Calculations on one Sb atom on free-standing graphene with a Stone-Wales defect (where it lands) with r2SCAN+rVV10 (remark: this method missed its lab check) yield a distance from the sheet's mid-plane of 2.42 Å.
Calculations on the reaction Al(N(CH3)2)2(MeCp)* → Al(N(CH3)2)2* + (MeCp)* on Al/Sc-terminated Al3Sc(111) with harmonic transition-state theory on optB88-vdW//rev-vdW-DF2 (remark: the same calculation in rev-vdW-DF2 missed its lab check on barriers) yield a log10 of the forward rate constant in s⁻¹ (200 °C) of 10.1, a log10 of the forward rate constant in s⁻¹ (300 °C) of 10.8, a log10 of the forward rate constant in s⁻¹ (400 °C) of 11.3, a log10 of the backward rate constant in s⁻¹ (300 °C, per site at unit coverages) of 2.9 and a log10 of the reaction probability per collision from the gas (300 °C) of 0.0.
With hybrid DFT (HSE06), we obtain for an interstitial Na atom in α-aluminium oxide in R$\bar{3}$c (in the lowest form on its migration path) (remark: not checked against measurements) a lowest principal value of the elastic dipole (positive if it expands the crystal) (charge +1, Fermi level at the valence band top) of 8.5 eV, a middle principal value of the elastic dipole (positive if it expands the crystal) (charge +1, Fermi level at the valence band top) of 8.5 eV and a highest principal value of the elastic dipole (positive if it expands the crystal) (charge +1, Fermi level at the valence band top) of 29.9 eV.
Calculations on an O atom (bonded to 1 In, 1 Ga and 2 Zn; 3.69 Å from the defect) at interstitial H (charge -1; as a hydroxyl; nearest metals Zn at 2.3 Å, In at 2.6 Å, Ga at 2.7 Å, In at 2.8 Å and Ga at 2.8 Å) in amorphous In-Ga-Zn oxide (In:Ga:Zn = 1:1:4) with DFT (r2SCAN) (remark: not checked against measurements; a learned potential made the glass; it may ionize in a larger cell; metals trap two of the electrons, and in HSE06 such forms are almost never as stable as charge +1; without the cell's charged background, about 0.2 eV higher per unit of positive charge; with the core hole its sign may differ) yield an initial-state O 1s binding-energy shift (relative to its element's mean in the defect-free film) of -0.07 eV and an initial-state O 1s binding-energy shift (relative to the same atom without the defect) of -0.17 eV.